DFT results

tetragonal AgPt2Y5 (space group I4/mcm), V_{Pt}^{0}, 32-atom cell, from the pure elements by r²SCAN+SOC => ΔEf 3.5 eV
CuGaCl2I2 (space group P1), neutral I vacancy (site 2 of 2), 36-atom cell, from the pure elements by r²SCAN+rVV10 (remark: doubtful: it includes the strain energy of another functional's geometry) => ΔEf 2.6 eV
monoclinic Ga3InSe4Te2 (space group Cm), In_{i}^{0}, 30-atom cell, from the pure elements by DFT (LDA) (remark: doubtful: it includes the strain energy of another functional's geometry) => ΔEf 0.9 eV
rhombohedral Hf2InN (space group R3m), N_{i}^{0}, 28-atom cell, from the pure elements by DFT-r2SCAN (remark: doubtful) => ΔEf 0.1 eV
tetragonal ordered Zr2Ga0.5Al0.5 (space group P4/mcc), Zr_{Al}^{0}, 24-atom cell, from the pure elements by DFT-HSE06 (remark: doubtful: it includes the strain energy of another functional's geometry) => ΔEf 1.8 eV
orthorhombic CaLa2Zn (space group Immm), Ca_{La}^{0}, 36-atom cell, from the pure elements by DFT-HSE06 (remark: doubtful: it includes the strain energy of another functional's geometry) => ΔEf 0.4 eV
trigonal ordered Si0.5Ge0.5 (space group P3m1), Ge_{Si}^{0}, 36-atom cell, Si-rich by optB88-vdW (remark: doubtful: it includes the strain energy of another functional's geometry) => ΔEf -0.1 eV
rhombohedral La4O9Sr3 (space group R3), Sr_{La}^{0} (site 2 of 4), 32-atom cell, from the pure elements by DFT-PBEsol => ΔEf 3.5 eV
tetragonal GeInZr4 (space group P4/mcc), V_{Zr}^{0}, 24-atom cell, from the pure elements by DFT-HSE06 (remark: doubtful: it includes the strain energy of another functional's geometry) => ΔEf 3.4 eV
cubic BRh6Ti2 (space group Fm-3m), O_{i}^{0}, 36-atom cell, from the pure elements by optPBE-vdW (remark: doubtful: it includes the strain energy of another functional's geometry) => ΔEf -0.1 eV
hexagonal MgNi (space group P6_3/mmc), C_{i}^{0}, 36-atom cell, Ni-rich by DFT-r2SCAN => ΔEf 0.7 eV
K2Pb2O3 (space group I213), neutral O interstitial, 28-atom cell, from the pure elements by DFT-HSE06 (remark: doubtful: it includes the strain energy of another functional's geometry) => ΔEf 0.0 eV
triclinic As6In7Sb (space group P1), V_{In}^{0} (site 6 of 7), 28-atom cell, from the pure elements by AM05 (remark: doubtful: it includes the strain energy of another functional's geometry) => ΔEf 2.7 eV
BaTlO6I (space group P312), neutral O interstitial, 27-atom cell, from the pure elements by r²SCAN+D3(BJ)-ATM => ΔEf 1.5 eV
hexagonal Mg3Zr (space group P6_3/mmc), V_{Mg}^{0}, 24-atom cell, Zr-rich by DFT-r2SCAN => ΔEf 2.1 eV
In9Sn2Bi (space group P4/mmm), neutral Sn-on-In antisite (site 2 of 4), 24-atom cell, from the pure elements by DFT-HSE06 (remark: doubtful: it includes the strain energy of another functional's geometry) => ΔEf 0.1 eV